| Compound | Symmetry | Functional | Wavelength (dip in reflectance) [nm] | Reflectance (dip in reflectance) [%] |
|---|---|---|---|---|
| rhombohedral Au$_{2}$Sb$_{3}$ | R-3m, #166 | r2SCAN meta-GGA | 720 | 79 |
| tetragonal BaCu$_{4}$Ga$_{2}$ | I4/mcm, #140 | r2SCAN meta-GGA | 420 | 44 |